HSE06 with 15% exact exchange run on rhombohedral AgBiSn3Te5 (#160), share: 15 finished: Eg (HSE06, α = 15%) = 0.32 eV